1. rutile titanium dioxide [P4_2/mnm], Tc incorporated on the Ti sublattice, charge +1, spin 1, about C2 symmetry, nucleus: Ti with 6 O at 1.93 to 1.99 Å, 3.58 Å from the atom with the most spin, mean of 2 alike: PBEsol on HSE06 geometries (remark: not checked against measurements) quadrupole coupling eQVzz/h of ⁴⁷Ti -14.9 MHz